Simulation summary

- CaCuAl (space group I4/mmm): DFT (PBEsol) (remark: without LO-TO splitting) highest phonon wavenumber at q = 0 (without LO–TO splitting) 344 cm^-1
- In$_5$Ga$_3$Te$_4$Se$_4$ (space group Cm, No. 8), sheet, 2 ML: HSE06+D3(BJ) (remark: doubtful) E$_{vac}$ − E$_{CBM}$ 4.06 eV
- Sc2GaAl3N6 (space group P3m1), neutral Sc vacancy (site 1 of 2), 48-atom cell: r²SCAN-L (remark: doubtful: the moment doesn't fit the electron count, so bands are partly filled on this k-mesh) total spin magnetic moment of the cell 2.164 Bohr magnetons, largest local spin magnetic moment μ$_{spin}$ 0.212 Bohr magnetons
- Pt$_2$Cu$_4$Al$_9$ (space group R3, No. 146), neutral aluminum monovacancy (site 5 of 5), 30-site supercell: DFT (PBEsol) density of states within about 0.4 eV of the Fermi energy 0.204 states/eV per atom
- Co$_2$Cu$_2$Al (space group R-3m, No. 166): HSEsol density of states within about 0.2 eV of the Fermi energy 0.378 states/eV per atom
- SrLaO4 (space group Cm), (010) surface, 4.1 Å film: TASK calculated energy band gap 0.00 eV
- CaNi$_4$Sn$_6$ (space group I-42m, No. 121): DFT (PBEsol) C33 158.8 GPa, C44 32.15 GPa, Poisson's ratio (Voigt–Reuss–Hill average) 0.366, longitudinal sound speed in the polycrystalline material 4.084 km s⁻¹, polycrystalline transverse sound velocity 1.879 km s⁻¹, θ$_D$ from elastic constants 235.8 K
- ScAl$_2$B$_3$N$_6$ (space group Cm, No. 8): r2SCAN meta-GGA (remark: doubtful: it includes the strain energy of another functional's geometry) ΔH$_f$ -1.12 eV atom⁻¹
- Hf$_3$Ge$_2$ (space group P4/mbm, No. 127), lithium incorporated on the hafnium sublattice (4-fold site), sublattice concentration 1/18: HSE06 hybrid DFT substitution energy 1.17 eV
- V$_5$Sb$_4$ (space group I4/m, No. 87): DFT-LDA density of states within about 0.4 eV of the Fermi energy 0.768 states/eV per atom
- Cd3ZnSSe3 (space group Pm), neutral Zn vacancy, 32-atom cell, from the pure elements: DFT (PBEsol) formation enthalpy 3.26 eV
- Hf$_2$SnS$_6$ (space group P-31m, No. 162), sheet, 3 ML: r²SCAN+D3(BJ) reciprocal of the direction-averaged inverse hole effective mass 2.265 m₀